## 4H-SiC in P63mc, F on C's site next to interstitial N, 4H polytype, charge +1, spin 1/2, on the hexagonal site of C, about Cs symmetry, nucleus: Si with 4 C at 1.88 Å, 4.26 Å from the atom with the most spin
HSE06 results
remark: a lower, rearranged state exists; the isotropic part lacks core polarization
²⁹Si a_iso: -12.5 MHz
²⁹Si dipolar hyperfine coupling T (A∥ = a_iso + 2T): -3.96 MHz

## the gas-phase reaction Al(CH3CH(CH2)CH3)2F → Al(CH3CH(CH2)CH3)(CH3)F + CH3CHCH2
PBE0-D3(BJ) results
abs(ν_imag) at the TS: 459 cm^-1
length of the breaking C-C bond at the TS: 2.152 Å
aluminum-carbon distance in the activated complex (bond being broken): 2.013 Å
length of the forming Al-C bond in the transition state: 2.108 Å

## fluorinated wurtzite ZnO(10-10), with 11.9 F per nm², reaction Zn* + 2 F* + CH4(g) → Zn vacancy + ZnF(CH3)(g) + HF(g) at a top Zn atom (originally bonded to 4 F and 1 O), 1.34 nm² cell
ωB97M-V//r2SCAN+rVV10 results
remark: r2SCAN+rVV10 missed its lab check on which materials etch; the surface is metastable, as it has a lower form
overall reaction energy per atom removed: 3.27 eV

## gaseous CH2SiMe3⁻, singlet, anion of: trimethylsilylmethyl radical
ωB97X-D3(BJ) results
net Hirshfeld charge on the CH2 fragment: -0.61 e
stockholder (Hirshfeld) charge on Si: 0.25 e
least positive Hirshfeld partial charge among the CH3 groups: -0.23 e
highest sum of Hirshfeld atomic charges within one CH3 group: -0.20 e